Simulation summary

At the r2SCAN level, the (0001) face of Pr2SeS2 (P-3m1) shows a surface energy γ of 0.44 J/m2.
At the r2SCAN+rVV10 level, the (110) face of Cu2C6N5H4Br (Cc) shows a surface energy γ of 0.23 J/m2.
According to r2SCAN+rVV10, the (111) face of Cu2SiTe2Se (Cc) has a surface energy γ of 0.49 J/m2.
At the r2SCAN level, the (103) face of magnesium indium telluride (I-4) shows a surface energy γ of 0.41 J/m2.
According to r2SCAN, the (110) surface of NiGa5 (I4/mcm) (no spin) has a surface energy γ of 0.74 J/m2.
At the r2SCAN level, the (100) surface of MnGa4 (Im-3m) shows a surface energy γ of 1.52 J/m2.
At the r2SCAN+rVV10 level, the (110) face of Li5TaO5 (C2/m) shows a surface energy γ of 0.95 J/m2.
According to r2SCAN, the (100) face of PbPd2O4 (I41/a) has a surface energy γ of 1.28 J/m2.
According to PBEsol, the (103) face of Y2AlGe3 (Pnma) has a surface energy γ of 1.07 J/m2.
At the r2SCAN level, the (10-1) face of LiNd2S3 (C2/m) shows a surface energy γ of 0.54 J/m2.
According to r2SCAN, the (10-10) face of La7Nb3W4O30 (R3) has a surface energy γ of 0.70 J/m2.
According to r2SCAN, the (010) surface of Sr7In3N2 (Cmmm) has a surface energy γ of 0.61 J/m2.